Ni/Si-terminated NiSi(111) with F in a subsurface interstitial position (axes b < a < c, 1.3 F atoms/nm², most stable site up to 2.15 Å deep) was studied in r2SCAN+rVV10 on rescaled rev-vdW-DF2 geometries (remark: the same calculation in rev-vdW-DF2 missed its lab check on pure metals; a host atom moved far off its site; metastable, as a structure with a displaced host atom lies lower), where its energy of absorption per F atom from HF gas, releasing ½ H$_{2}$ gas (negative for exothermic uptake) equals 1.83 eV and its energy relative to adsorbed F equals 3.84 eV.